Simulation summary

PBE predicts that hexagonal ZnS [P6<sub>3</sub>/mmc] has a total-energy difference E − E_R3m of 338.1 meV per atom.
r2SCAN predicts that Cd3SSe2 [Cm] has a directionally averaged hole effective mass (harmonic mean) of 0.330 mₑ.